Simulation summary

With HSE06 hybrid DFT, we obtain for platinum at the gallium position (PtGa) in zinc-blende GaP (charge +1, spin 1, about Cs symmetry, nucleus: P with 1 Pt at 2.34 Å and 3 Ga at 2.38 to 2.39 Å, 2.34 Å from the atom with the most spin) (remark: the ground state is unsure; the isotropic part lacks core polarization) an isotropic hfcc a(³¹P) of 110 MHz and a ³¹P dipolar HFC A_dip (A∥ = A_iso + 2A_dip) of 41.1 MHz. With HSE06 hybrid DFT, we obtain for P on In's site next to a vacancy of In in zinc-blende InP (space group F-43m) (charge 0, spin 1/2, about Cs symmetry, nucleus: P with 3 In at 2.51 to 2.53 Å, 3.92 Å from the atom with the most spin, mean of 2 alike) (remark: a lower, rearranged state exists; the isotropic part lacks core polarization) an isotropic hfcc a(³¹P) of 78.1 MHz and a ³¹P dipolar HFC A_dip (A∥ = A_iso + 2A_dip) of 6.29 MHz.